crystal; case; method; remark; result
aqueous etch step in which water, assisted by HF, cleaves the Si-Si bond of the Si cluster model SiH(SiH3)2-SiH3; direct reaction in 1 M etchant without forming an adduct, 3 extra explicit solvent waters; r2SCAN-D4/SMD//B3LYP-D4; this method missed its lab check; "G_rel of the reactant complex (RC) at 25 °C, with the infinitely separated reactants set to zero 29.3 kJ/mol; ΔG(separated reactants → TS, 25 °C) for concerted Si–O formation, Si–Si cleavage and 5 H transfers 147.7 kJ/mol; Gibbs free energy change from the separated reactants to the product complex at 25 °C -15.9 kJ/mol"
aqueous cleavage of the Si-Si bond of SiH3-SiH3 (a cluster model of silicon) by HF2⁻ with NH4⁺; explicit solvation by 3 extra waters, 1 molar etchant in preassociated form, associative channel; ωB97M-V/C-PCM//B3LYP-D4; this method missed its lab check; "G_rel of the reactant complex (RC) at 25 °C, with the infinitely separated reactants set to zero 31.7 kJ/mol; Gibbs free energy of the first transition state (Si-F bond formation) relative to the separated reactants at 25 °C 84.9 kJ/mol; G_rel of the intermediate (adduct, 25 °C, separated reactants as reference) 73.3 kJ/mol; free-energy change at 25 °C on going from the separated reactants to the second transition state (in which Si–Si breaks and H is transferred) 107.9 kJ/mol; Gibbs free energy change from the separated reactants to the product complex at 25 °C -75.2 kJ/mol"
aqueous cleavage of the Si-N bond of Si(OH)3-N(SiH3)2 (a cluster model of silicon nitride) by NH2OH (by its O); with 3 extra explicit water molecules and 1 M etchant, via an associative route; PBE0-D3(BJ)/SMD//B3LYP-D4; this method missed its lab check; "G_rel of the reactant complex (RC) at 25 °C, with the infinitely separated reactants set to zero 8.9 kJ/mol; Gibbs free energy of the first transition state (Si-O bond formation) relative to the separated reactants at 25 °C 49.7 kJ/mol; Gibbs free energy at 25 °C of adduct intermediate Int1 referenced to the infinitely separated reactants 45.5 kJ/mol; Gibbs free energy of the second transition state (H transfer) relative to the separated reactants at 25 °C 76.4 kJ/mol; relative Gibbs energy of the adduct INT2 (25 °C, separated reactants as zero) 62.2 kJ/mol; Gibbs free energy change from the separated reactants to the product complex at 25 °C -0.1 kJ/mol"
aqueous cleavage of the Si-N bond of Si(OH)-NH at a corner of the cage Si4(NH)6, whose other corners bear H (a cluster model of silicon nitride) by water; +3 explicit H2O, pure H2O, direct, no adduct; LC-ωPBE-D3(BJ)/SMD//B3LYP-D4; this method missed its lab check; "G_rel of the reactant complex (RC) at 25 °C, with the infinitely separated reactants set to zero 3.6 kJ/mol; Gibbs free energy of the transition state (Si–O formation, Si–N cleavage) relative to the separated reactants at 25 °C 55.2 kJ/mol; Gibbs free energy change from the separated reactants to the product complex at 25 °C -86.6 kJ/mol"
Ge–H bond-breaking reaction between HF and the GeH(GeH3)F–H cluster model of Ge in water; with 3 extra explicit water molecules and 1 M etchant, via an associative route; LC-ωPBE-D3(BJ)/SMD//B3LYP-D4; this method missed its lab check; "G_rel of the reactant complex (RC) at 25 °C, with the infinitely separated reactants set to zero 26.7 kJ/mol; G_rel of the intermediate (adduct, 25 °C, separated reactants as reference) 46.5 kJ/mol; free energy of the second transition state (Ge–H bond breaking and hydrogen transfer) with respect to the isolated reactants at 25 °C 130.6 kJ/mol; Gibbs free energy change from the separated reactants to the product complex at 25 °C 4.5 kJ/mol"
aqueous reaction Si(NH2)2NH(SiH2NH) (ring cluster model of silicon nitride) + H3O⁺ with acid hydrolysis of the Si–N bond at Si(NH2)2-NH; with 3 extra explicit water molecules and 1 M etchant, via an associative route; PBE0-D3(BJ)/SMD//B3LYP-D4; this method missed its lab check; "G_rel of the reactant complex (RC) at 25 °C, with the infinitely separated reactants set to zero -17.5 kJ/mol; Gibbs free energy of the first transition state (Si-O bond formation) relative to the separated reactants at 25 °C 1.3 kJ/mol; Gibbs free energy at 25 °C of adduct intermediate Int1 referenced to the infinitely separated reactants -16.5 kJ/mol; relative Gibbs energy of the adduct INT2 (25 °C, separated reactants as zero) -16.7 kJ/mol; ΔG(INT3, adduct) vs. separated reactants at 25 °C -66.8 kJ/mol; ΔG_TS4 relative to the sum of the isolated reactants (transfer of 2 H, T = 25 °C) -53.8 kJ/mol"
hydrolytic Si–Si scission of Si(SiH3)(SnH3)(OH)-SiH3, a cluster model for SiGeSn, in water; +3 explicit H2O, pure H2O, direct, no adduct; LC-ωPBE-D3(BJ)/SMD//B3LYP-D4; this method missed its lab check; "G_rel of the reactant complex (RC) at 25 °C, with the infinitely separated reactants set to zero 12.3 kJ/mol; free energy of the first transition state (Si–O bond formation, Si–Si bond breaking and hydrogen transfer) with respect to the isolated reactants at 25 °C 129.1 kJ/mol; relative Gibbs energy ΔG of the intermediate (bond cleaved, incoming group bound to the central atom, 25 °C, separated reactants as zero) 110.9 kJ/mol; Gibbs free energy of TS2 (2 H transfers) relative to the separated reactants at 25 °C 127.6 kJ/mol; Gibbs free energy change from the separated reactants to the product complex at 25 °C -63.2 kJ/mol"
Si(OSiH3)2(NH2)-NHSiH3 + F⁻ reaction in water (Si–N cleavage, silicon oxynitride cluster model); with 3 extra explicit water molecules and 1 M etchant, via an associative route; PBE0-D3(BJ)/SMD//B3LYP-D4; this method missed its lab check; "G_rel of the reactant complex (RC) at 25 °C, with the infinitely separated reactants set to zero 28.7 kJ/mol; Gibbs free energy of the first transition state (Si-F bond formation) relative to the separated reactants at 25 °C 46.2 kJ/mol; Gibbs free energy at 25 °C of adduct intermediate Int1 referenced to the infinitely separated reactants 31.1 kJ/mol; Gibbs free energy of the second transition state (H transfer) relative to the separated reactants at 25 °C 46.7 kJ/mol; relative Gibbs energy of the adduct INT2 (25 °C, separated reactants as zero) 42.6 kJ/mol; Gibbs free energy change from the separate reactants to transition state 3 (forming the Si–O bond and transferring H) at 25 °C 88.0 kJ/mol"
the aqueous cleavage of the Si-C bond of Si(OSiH3)2(OH)-CH3 (a cluster model of a low-k organosilicate) by HF2⁻; 3 further explicit waters, etchant at 1 mol/L, associative path; PBE0-D3(BJ)/SMD//B3LYP-D4; this method missed its lab check; "G_rel of the reactant complex (RC) at 25 °C, with the infinitely separated reactants set to zero 23.4 kJ/mol; relative Gibbs energy of TS1 (Si-F bond forming and H transfer, 25 °C, separated reactants taken as zero) 89.0 kJ/mol; G_rel of the intermediate (adduct, 25 °C, separated reactants as reference) 60.8 kJ/mol; G_rel(TS2) at 25 °C (Si–C bond rupture and H transfer, separated reactants = 0) 164.8 kJ/mol; Gibbs free energy change from the separated reactants to the product complex at 25 °C -67.5 kJ/mol"
the aqueous cleavage of the Ge-O bond of GeH2(SiH3)-OH (a cluster model of SiGe) by OH⁻; 3 further explicit waters, etchant at 1 mol/L, associative path; DLPNO-CCSD(T)/CBS//B3LYP-D4 plus ωB97M-V/SMD solvation; this method missed its lab check; "G_rel of the reactant complex (RC) at 25 °C, with the infinitely separated reactants set to zero 12.2 kJ/mol; relative Gibbs energy of TS1 (Ge-O bond forming and H transfer, 25 °C, separated reactants taken as zero) 49.2 kJ/mol; G_rel of the intermediate (adduct, 25 °C, separated reactants as reference) 40.5 kJ/mol; Gibbs free energy ΔG at 25 °C of the second transition state, in which the Ge–O bond breaks and H is transferred, referenced to infinitely separated reactants 48.5 kJ/mol; Gibbs free energy change from the separated reactants to the product complex at 25 °C 14.7 kJ/mol"
the aqueous cleavage of the Ta-N bond of TaO(OH)2-NHTaO(OH)2 (a cluster model of the oxidised surface of a nitride of Ta) by HF2⁻; 3 further explicit waters, etchant at 1 mol/L, a path on which the metal first binds the new group; LC-ωPBE-D3(BJ)/SMD//B3LYP-D4; "this method missed its lab check; includes the metal's uptake of water; the metal may hold too few waters; forms with a further bridge, which can be much lower, were left out"; "G_rel of the reactant complex (RC) at 25 °C, with the infinitely separated reactants set to zero -104.7 kJ/mol; relative Gibbs energy of TS1 (Ta-F bond forming and H transfer, 25 °C, separated reactants taken as zero) -75.3 kJ/mol; ΔG of the intermediate vs. separated reactants (bond intact, new ligand other than H2O on the metal, 25 °C) -157.5 kJ/mol; Gibbs free energy ΔG at 25 °C of the second transition state, in which the Ta–N bond breaks and H is transferred, referenced to infinitely separated reactants -103.9 kJ/mol; Gibbs free energy change from the separated reactants to the product complex at 25 °C -206.3 kJ/mol"
H3O⁺-mediated Si–N bond hydrolysis in Si(NH2)3–NHSi(CH3)3 (SiCN cluster model) in aqueous solution; with 3 extra explicit water molecules and 1 M etchant, via an associative route; ωB97M-V/C-PCM//B3LYP-D4; this method missed its lab check; "G_rel of the reactant complex (RC) at 25 °C, with the infinitely separated reactants set to zero -33.5 kJ/mol; Gibbs free energy of the first transition state (Si-O bond formation) relative to the separated reactants at 25 °C -16.8 kJ/mol; Gibbs free energy at 25 °C of adduct intermediate Int1 referenced to the infinitely separated reactants -18.0 kJ/mol; Gibbs free energy of the second transition state (H transfer) relative to the separated reactants at 25 °C -0.5 kJ/mol; relative Gibbs energy of the adduct INT2 (25 °C, separated reactants as zero) -5.1 kJ/mol; ΔG(TS3, 2 H transfers) vs. separated reactants at 25 °C -5.8 kJ/mol"
the aqueous cleavage of the Si-Si bond of SiF2-Si on an edge of a ten-atom cage cut from silicon and capped with H, as on a (100) face (a cluster model of silicon) by water; 3 further explicit waters, in pure water, associative path; ωB97M-V/C-PCM//B3LYP-D4; this method missed its lab check; "G_rel of the reactant complex (RC) at 25 °C, with the infinitely separated reactants set to zero 30.1 kJ/mol; relative Gibbs energy of TS1 (Si-O bond forming and H transfer, 25 °C, separated reactants taken as zero) 54.3 kJ/mol; Gibbs free energy at 25 °C of adduct intermediate Int1 referenced to the infinitely separated reactants 41.3 kJ/mol; free energy of the Si–Si cleavage transition state TS2 at 25 °C relative to the reactants at infinite separation 70.5 kJ/mol; Gibbs free energy of the second intermediate (bond cleaved, new group on the central atom) relative to the separated reactants at 25 °C 60.8 kJ/mol; ΔG(TS3, 2 H transfers) vs. separated reactants at 25 °C 65.3 kJ/mol"
breaking of the Si-O bond in a cluster model of SiO2, Si(OH)F2-OSiH3, on reaction with H2PO4⁻ in the aqueous phase; with 3 extra explicit water molecules and 1 M etchant, via an associative route; ωB97M-V/SMD//B3LYP-D4; this method missed its lab check; "G_rel of the reactant complex (RC) at 25 °C, with the infinitely separated reactants set to zero 1.3 kJ/mol; Gibbs free energy of the first transition state (Si-O bond formation) relative to the separated reactants at 25 °C 6.1 kJ/mol; G_rel of the intermediate (adduct, 25 °C, separated reactants as reference) -1.7 kJ/mol; Gibbs free energy ΔG at 25 °C of the second transition state, in which the Si–O bond breaks and H is transferred, referenced to infinitely separated reactants 36.1 kJ/mol; Gibbs free energy change from the separated reactants to the product complex at 25 °C 13.2 kJ/mol"
acid hydrolysis of the Si–N bond in the silicon nitride cluster model SiF3-NHSiH3 by H3O⁺ in aqueous solution; with 3 extra explicit water molecules and 1 M etchant, via an associative route; DLPNO-CCSD(T)/CBS//B3LYP-D4 plus ωB97M-V/SMD solvation; "this method missed its lab check; probably too high, as the hydronium must stay beside the bond"; "G_rel of the reactant complex (RC) at 25 °C, with the infinitely separated reactants set to zero 38.5 kJ/mol; Gibbs free energy of the first transition state (Si-O bond formation) relative to the separated reactants at 25 °C 60.1 kJ/mol; Gibbs free energy at 25 °C of adduct intermediate Int1 referenced to the infinitely separated reactants 53.5 kJ/mol; Gibbs free energy of TS2 (2 H transfers) relative to the separated reactants at 25 °C 62.2 kJ/mol; Gibbs free energy change from the separated reactants to the product complex at 25 °C -14.5 kJ/mol"
the aqueous cleavage of the Si-O bond of Si(OSiH3)F2-OSiH3 (a cluster model of SiO2) by HF; 4 further explicit waters, etchant at 1 mol/L, associative path; LC-ωPBE-D3(BJ)/SMD//B3LYP-D4; this method missed its lab check; "G_rel of the reactant complex (RC) at 25 °C, with the infinitely separated reactants set to zero 29.7 kJ/mol; Gibbs free energy of the first transition state (Si-F bond formation) relative to the separated reactants at 25 °C 39.4 kJ/mol; Gibbs free energy at 25 °C of adduct intermediate Int1 referenced to the infinitely separated reactants 18.1 kJ/mol; G(TS2) − ΣG(isolated reactants) for the Si–O bond-forming step at 25 °C 48.2 kJ/mol; relative Gibbs energy of the adduct INT2 (25 °C, separated reactants as zero) 42.3 kJ/mol; ΔG(INT3, adduct) vs. separated reactants at 25 °C 30.8 kJ/mol"
Si–Si bond cleavage in the silicon cluster model SiH2(SiH3)-SiH3 by HF and H3O⁺ in aqueous solution; 3 more waters included explicitly, 1 mol dm⁻³ etchant with its components already associated, proceeds directly with no adduct; LC-ωPBE-D3(BJ)/SMD//B3LYP-D4; this method missed its lab check; "G_rel of the reactant complex (RC) at 25 °C, with the infinitely separated reactants set to zero 32.0 kJ/mol; ΔG(separated reactants → TS, 25 °C) for concerted Si–F formation, Si–Si cleavage and 3 H transfers 150.4 kJ/mol; Gibbs free energy change from the separated reactants to the product complex at 25 °C -32.1 kJ/mol"
breaking of the Si-O bond in a cluster model of SiO2, Si(OH)3-OSi(OH)3, on reaction with OH⁻ in the aqueous phase; with 2 extra explicit water molecules and 1 M etchant, via an associative route; LC-ωPBE-D3(BJ)/SMD//B3LYP-D4; this method missed its lab check; "G_rel of the reactant complex (RC) at 25 °C, with the infinitely separated reactants set to zero -33.5 kJ/mol; relative Gibbs energy of TS1 (Si-O bond forming and H transfer, 25 °C, separated reactants taken as zero) 9.7 kJ/mol; G_rel of the intermediate (adduct, 25 °C, separated reactants as reference) -7.6 kJ/mol; relative free energy of TS2 at 25 °C (Si-O cleavage, separated reactants taken as zero) 8.6 kJ/mol; Gibbs free energy change from the separated reactants to the product complex at 25 °C -24.2 kJ/mol"
aqueous Ge-H bond oxidation with AcOOH as the oxidant in the Ge(SiH3)3-H cluster used to model SiGe; one-step oxidation pathway at c_etchant = 1 M, model with 3 additional explicit H₂O; r2SCAN-D4/SMD//B3LYP-D4; this method missed its lab check; "G_rel of the reactant complex (RC) at 25 °C, with the infinitely separated reactants set to zero 26.6 kJ/mol; Gibbs energy at 25 °C of the activated complex (forming Ge···O and H···O, breaking Ge···H and O···O) minus that of the isolated reactants 65.3 kJ/mol; Gibbs free energy change from the separated reactants to the product complex at 25 °C -324.3 kJ/mol"
Ge–H oxidation reaction of GeH(GeH3)F-H (a model cluster for germanium) with the HO2⁻ ion in aqueous solution; stepwise oxidation mechanism, 3 additional explicit waters, etchant concentration 1 mol/L; r2SCAN-D4/SMD//B3LYP-D4; this method missed its lab check; "G_rel of the reactant complex (RC) at 25 °C, with the infinitely separated reactants set to zero 21.9 kJ/mol; first transition-state Gibbs energy referenced to infinitely separated reactants (germanium–oxygen bond formation and 2 hydrogen transfers, 25 °C) 20.4 kJ/mol; G_rel of the intermediate (adduct, 25 °C, separated reactants as reference) -13.3 kJ/mol; relative free energy ΔG of transition state 2 (H–O formation with rupture of Ge–H and O–O) at 25 °C with the separated reactants taken as zero 54.6 kJ/mol; Gibbs free energy change from the separated reactants to the product complex at 25 °C -383.7 kJ/mol"
aqueous oxidation of the Si-As bond of Si(OH)3-AsH2 (a cluster model of arsenic-doped silicon) by H2O2; stepwise oxidation mechanism, 3 additional explicit waters, etchant concentration 1 mol/L; LC-ωPBE-D3(BJ)/SMD//B3LYP-D4; this method missed its lab check; "G_rel of the reactant complex (RC) at 25 °C, with the infinitely separated reactants set to zero 17.7 kJ/mol; Gibbs free energy at 25 °C of adduct intermediate Int1 referenced to the infinitely separated reactants 74.7 kJ/mol; relative Gibbs energy of the adduct INT2 (25 °C, separated reactants as zero) 60.1 kJ/mol; Gibbs energy of the third transition state relative to the separated reactants (As-O forms, Si-As breaks, O-O breaks and H transfer, 25 °C) 110.3 kJ/mol; Gibbs free energy change from the separated reactants to the product complex at 25 °C -377.0 kJ/mol"
breaking of the Si-Ge bond in a cluster model of SiGe, SiH2(OH)-Ge(GeH3)3, on reaction with OH⁻ in the aqueous phase; with 3 extra explicit water molecules and 1 M etchant, via an associative route; ωB97M-V/C-PCM//B3LYP-D4; this method missed its lab check; "G_rel of the reactant complex (RC) at 25 °C, with the infinitely separated reactants set to zero -12.2 kJ/mol; Gibbs free energy of the first transition state (Si-O bond formation) relative to the separated reactants at 25 °C 39.3 kJ/mol; Gibbs free energy at 25 °C of adduct intermediate Int1 referenced to the infinitely separated reactants 7.0 kJ/mol; relative free energy of TS2 at 25 °C (Si-Ge cleavage, separated reactants taken as zero) 14.1 kJ/mol; Gibbs free energy of the second intermediate (bond cleaved, new group on the central atom) relative to the separated reactants at 25 °C -70.2 kJ/mol; Gibbs free energy of TS3 (H transfer) relative to the separated reactants at 25 °C -28.2 kJ/mol"
the aqueous cleavage of the Si-Si bond of SiH2-Si on an edge of a ten-atom cage cut from silicon and capped with H, as on a (100) face (a cluster model of silicon) by water; 3 further explicit waters, in pure water, direct path with no adduct; PBE0-D3(BJ)/SMD//B3LYP-D4; this method missed its lab check; "G_rel of the reactant complex (RC) at 25 °C, with the infinitely separated reactants set to zero 18.7 kJ/mol; relative Gibbs energy ΔG of the intermediate (bond cleaved, incoming group bound to the central atom, 25 °C, separated reactants as zero) 101.2 kJ/mol; Gibbs free energy of TS2 (2 H transfers) relative to the separated reactants at 25 °C 97.8 kJ/mol; Gibbs free energy change from the separated reactants to the product complex at 25 °C -9.5 kJ/mol"
breaking of the Si-Ge bond in a cluster model of SiGe, Si(GeH3)(OH)2-GeH3, on reaction with HF in the aqueous phase; with 3 extra explicit water molecules and 1 M etchant, via an associative route; r2SCAN-D4/SMD//B3LYP-D4; this method missed its lab check; "G_rel of the reactant complex (RC) at 25 °C, with the infinitely separated reactants set to zero 15.3 kJ/mol; first transition-state Gibbs energy referenced to infinitely separated reactants (silicon–fluorine bond formation and 2 hydrogen transfers, 25 °C) 45.7 kJ/mol; Gibbs free energy at 25 °C of adduct intermediate Int1 referenced to the infinitely separated reactants 40.5 kJ/mol; Gibbs free energy of the second intermediate (bond cleaved, new group on the central atom) relative to the separated reactants at 25 °C 28.5 kJ/mol; Gibbs free energy change from the separated reactants to the product complex at 25 °C -94.3 kJ/mol"
NH3-assisted H2O2 oxidation of the Si-Si bond of the Si model cluster Si(SiH3)(OH)2-SiH3 in aqueous solution; nonconcerted oxidation, 3 additional explicit H₂O, 1 M preformed etchant complex; LC-ωPBE-D3(BJ)/SMD//B3LYP-D4; this method missed its lab check; "G_rel of the reactant complex (RC) at 25 °C, with the infinitely separated reactants set to zero 13.9 kJ/mol; Gibbs free energy of the first transition state (Si-O bond formation) relative to the separated reactants at 25 °C 54.4 kJ/mol; G_rel of the intermediate (adduct, 25 °C, separated reactants as reference) 30.4 kJ/mol; G_rel of TS2 (Si–O formation + Si–Si scission + O–O scission + H transfer, 25 °C, zero at isolated reactants) 62.1 kJ/mol; Gibbs free energy change from the separated reactants to the product complex at 25 °C -523.1 kJ/mol"
Si nitride Si-N bond cleavage by F⁻ (Si(OH)3-NHSi(OH)3 cluster, water as solvent); with 3 extra explicit water molecules and 1 M etchant, via an associative route; ωB97M-V/C-PCM//B3LYP-D4; this method missed its lab check; "G_rel of the reactant complex (RC) at 25 °C, with the infinitely separated reactants set to zero -1.9 kJ/mol; Gibbs free energy of the first transition state (Si-F bond formation) relative to the separated reactants at 25 °C 27.1 kJ/mol; Gibbs free energy at 25 °C of adduct intermediate Int1 referenced to the infinitely separated reactants 13.7 kJ/mol; Gibbs free energy of the second transition state (H transfer) relative to the separated reactants at 25 °C 41.0 kJ/mol; relative Gibbs energy of the adduct INT2 (25 °C, separated reactants as zero) 7.3 kJ/mol; G_rel of the 3rd TS (Si–N bond scission with H transfer, T = 25 °C, zero at isolated reactants) 21.5 kJ/mol"
the aqueous cleavage of the Ge-O bond of GeH(GeH3)2-OH (a cluster model of germanium) by F⁻; 3 further explicit waters, etchant at 1 mol/L, associative path; ωB97M-V/SMD//B3LYP-D4; this method missed its lab check; "G_rel of the reactant complex (RC) at 25 °C, with the infinitely separated reactants set to zero 26.2 kJ/mol; Gibbs free energy at 25 °C of adduct intermediate Int1 referenced to the infinitely separated reactants 45.2 kJ/mol; relative Gibbs energy of the adduct INT2 (25 °C, separated reactants as zero) 76.7 kJ/mol; Gibbs free energy change from the separated reactants to the product complex at 25 °C 45.3 kJ/mol"
the aqueous cleavage of the Hf-N bond of Hf(NH2)3-NHHf(NH2)3 (a cluster model of a nitrogen-rich nitride of Hf) by HF; 3 further explicit waters, etchant at 1 mol/L, a path on which the metal first binds the new group; PBE0-D3(BJ)/SMD//B3LYP-D4; "this method missed its lab check; includes the metal's uptake of water; the metal may hold too few waters; forms with a further bridge, which can be much lower, were left out"; "G_rel of the reactant complex (RC) at 25 °C, with the infinitely separated reactants set to zero -356.7 kJ/mol; Gibbs free energy of the first transition state (Hf-F bond formation) relative to the separated reactants at 25 °C -348.5 kJ/mol; ΔG of the intermediate vs. separated reactants (bond intact, new ligand other than H2O on the metal, 25 °C) -417.8 kJ/mol; relative free energy of TS2 at 25 °C (Hf-N cleavage, separated reactants taken as zero) -374.3 kJ/mol; Gibbs free energy change from the separated reactants to the product complex at 25 °C -384.4 kJ/mol"
aqueous cleavage of the Si-H bond of Si(SiH3)(NH2)(OH)-H (a cluster model of silicon with nitrogen) by HF; with 3 extra explicit water molecules and 1 M etchant, via an associative route; ωB97M-V/SMD//B3LYP-D4; this method missed its lab check; "G_rel of the reactant complex (RC) at 25 °C, with the infinitely separated reactants set to zero 9.7 kJ/mol; Gibbs energy of the first transition state relative to the separated reactants (Si-F forms and Si-O forms, 25 °C) 45.2 kJ/mol; G_rel of the intermediate (adduct, 25 °C, separated reactants as reference) 4.7 kJ/mol; Gibbs free energy of TS2 (Si–H cleavage and 3 H transfers) relative to the separated reactants at 25 °C 56.8 kJ/mol; Gibbs free energy change from the separated reactants to the product complex at 25 °C -125.7 kJ/mol"
hydrolytic scission of the Si–O bond of Si(OSiH3)2(CH3)–OSiH3, a molecular model of low-k organosilicate glass, promoted by ethylenediamine (EDA) in water; with 3 extra explicit water molecules and 1 M etchant, via an associative route; r2SCAN-D4/SMD//B3LYP-D4; this method missed its lab check; "G_rel of the reactant complex (RC) at 25 °C, with the infinitely separated reactants set to zero 28.9 kJ/mol; relative Gibbs energy of TS1 (Si-O bond forming and H transfer, 25 °C, separated reactants taken as zero) 55.1 kJ/mol; G_rel of the intermediate (adduct, 25 °C, separated reactants as reference) 38.5 kJ/mol; relative free energy of TS2 at 25 °C (Si-O cleavage, separated reactants taken as zero) 49.6 kJ/mol; Gibbs free energy change from the separated reactants to the product complex at 25 °C 8.1 kJ/mol"
Si-Si bond cleavage in Si(SiH3)2(OH)-SiH3 (a cluster model of silicon) by HF2⁻ in aqueous solution; with 2 extra explicit water molecules and 1 M etchant, via an associative route; r2SCAN-D4/SMD//B3LYP-D4; this method missed its lab check; "G_rel of the reactant complex (RC) at 25 °C, with the infinitely separated reactants set to zero 14.3 kJ/mol; first transition-state Gibbs energy referenced to infinitely separated reactants (silicon–fluorine bond formation and 2 hydrogen transfers, 25 °C) 50.9 kJ/mol; Gibbs free energy at 25 °C of adduct intermediate Int1 referenced to the infinitely separated reactants 38.9 kJ/mol; free energy of the Si–Si cleavage transition state TS2 at 25 °C relative to the reactants at infinite separation 77.2 kJ/mol; Gibbs free energy of the second intermediate (bond cleaved, new group on the central atom) relative to the separated reactants at 25 °C 68.3 kJ/mol; Gibbs free energy change from the separated reactants to the product complex at 25 °C -80.5 kJ/mol"
breaking of the Ti-O bond in a cluster model of TiO2, Ti(OH)3-OTi(OH)3, on reaction with H3PO4 in the aqueous phase; 3 additional explicit H₂O, etchant at 1 mol L⁻¹, path starting with binding of the new group at the metal center; ωB97M-V/SMD//B3LYP-D4; "this method missed its lab check; includes the metal's uptake of water; the metal may hold too few waters; forms with a further bridge, which can be much lower, were left out"; "G_rel of the reactant complex (RC) at 25 °C, with the infinitely separated reactants set to zero 2.0 kJ/mol; Gibbs free energy of the first transition state (Ti-O bond formation) relative to the separated reactants at 25 °C 11.1 kJ/mol; Gibbs free energy of the first intermediate (bond intact, new non-water ligand on the metal) relative to the separated reactants at 25 °C -25.6 kJ/mol; G(TS2) − ΣG(isolated reactants) for the Ti–O bond-forming step at 25 °C -10.2 kJ/mol; G(INT2) − G(separated reactants) at 25 °C (bond intact, new non-aqua ligand on the metal) -35.9 kJ/mol; Gibbs free energy of TS3 (H transfer) relative to the separated reactants at 25 °C 4.7 kJ/mol"